DFT results

Stillinger-Weber (force field) gives ordered ZnS₀.₇₅Te₀.₁₂₅Se₀.₁₂₅ (Pm, #6) an incompressibility of 80 GPa.
LDA gives NaLi₂AcP₂ (P3̄m1, #164) an incompressibility of 57 GPa.